First-principles data

adsorbed atomic Cl on Al/Co-terminated, (110)-oriented CoAl predosed with H to a coverage of 6.6 × 10¹⁴ atoms/cm² (slab area 0.91 × 10⁻¹⁴ cm² per cell) was studied in rev-vdW-DF2 (remark: this method missed its lab check on clean surfaces), where its adsorption energy ΔE_ads (exothermic negative) equals -3.63 eV and its shift in adsorption energy vs. the clean surface (positive if weaker) equals 0.19 eV.
The band of the rock of CH3 bonded to C (mixed with the wag of CH2 bonded to C and three Mo; C-C stretch of CH3 bonded to C; the higher in wavenumber of 2 such; one mode per cell) at the reacting site before the step Et* + H* → C2H6 (earlier: C2H6 dissociates at a bond to H) on bare Mo(110) surface (computational cell 1.1 nm² in area) was studied in rev-vdW-DF2 (remark: such values missed their lab check in r2SCAN+rVV10), where its band position (harmonic approximation) equals 1017 1/cm.
An In atom (bonded to 5 O; to 6 O without the defect; 3.97 Å from the defect) at interstitial H (charge -1; as H on metal; nearest metals In at 1.8 Å, In at 2.8 Å, Zn at 2.9 Å, Ga at 3.2 Å and In at 3.2 Å) in non-crystalline In–Ga–Zn oxide with [In]:[Ga]:[Zn] = 10:1:1 was studied in LAK on r²SCAN geometries (remark: such values missed their lab check, which had only other elements; a learned potential made the glass; usually not the lowest form at this charge; includes a lasting rearrangement of the glass), where its indium-115 quadrupolar coupling C_Q equals -159 MHz.
Ce on Hf's site in HfO2 (space group Pca21) (with the pure elements as reservoirs) was studied in DFT-HSE06 (remark: a hybrid suits this metal reservoir poorly; not checked against measurements), where its midgap formation energy equals 0.42 eV, its stable charge state q at midgap EF equals 0.00 e, its formation energy in the 0 charge state with the Fermi level at the valence band maximum equals 0.42 eV, its formation energy in the -1 charge state with the Fermi level at the valence band maximum equals 3.96 eV and its formation energy in the -2 charge state with the Fermi level at the valence band maximum equals 9.90 eV.